Computed values

## Ag2ClBr (P4/nmm, tetragonal)
PBE+D3 results
volume: 22.6 Å³/atom

## tungsten trisulfide (P4/nmm, tetragonal), P = 3 GPa
GFN1-xTB (tight binding) results
remark: doubtful: it relaxed to a cell whose proportions differ from the given one's by over 8%
volume: 25.1 Å³/atom

## YScN2 (P4/mmm, tetragonal)
PBE results
remark: without LO-TO splitting
highest zone-center phonon: 512 cm-1

## NiCo8Fe2Mn (Cmm2, orthorhombic), (001) plane strained biaxially by -2.4%
SevenNet-l3i5 (machine-learned potential) results
energy relative to the unstrained cell: 5.180 meV/atom
mean in-plane stress, positive in tension: -3.226 GPa

## SnIn6Au2 (P-3m1, trigonal), ordered, space group P-3m1, 17% unlike pairs
r2SCAN results
volume: 25.8 Å³/atom

## WMgZn2O6 (I4/m, tetragonal)
PBE results
density: 6.415 g/cm³
mean distance to the nearest neighbour: 1.977 Å
lattice constant a: 5.519 Å
lattice constant c: 7.392 Å
mean distance from the Zn site to its 12 nearest neighbours: 2.742 Å

## Zr2CaSrO6 (Imm2, orthorhombic)
rigid-ion Morse (force field) results
bulk modulus: 174 GPa

## NiFeB2 (Amm2, orthorhombic), (001) plane strained biaxially by -1.2%
PBE results
longest distance from Fe to its first shell of neighbours: 2.135 Å
strain normal to the (001) plane: 0.956 %